[optB88-vdW//rev-vdW-DF2] HBr adsorbed on Mo/Si-terminated tetragonal MoSi2(110) (remark: the same calculation in rev-vdW-DF2 missed its lab check on binding energies): harmonic ΔG_ads at 200 °C, 10 Pa = 0.43 eV, harmonic ΔG_ads at 300 °C, 10 Pa = 0.64 eV, harmonic ΔG_ads at 400 °C, 10 Pa = 0.85 eV
[r2SCAN] amorphous In-Ga-O with In:Ga = 1:1, O atom (bonded to 3 In; 3.28 Å from the defect) at an O vacancy holding one H (charge +1; as H on metal; the missing O was bonded to 1 In and 2 Ga; nearest metals Ga at 1.9 Å, In at 2.3 Å, Ga at 2.8 Å, In at 3.5 Å and In at 3.6 Å) (remark: not checked against measurements; a learned potential made the glass; without the cell's charged background, about 0.2 eV higher per unit of positive charge; with the core hole its sign may differ): O 1s binding energy shift without final-state effects, relative to the O average in the defect-free film = -0.27 eV, ΔE_B(O 1s, initial state) with respect to the same site in the defect-free cell = 0.15 eV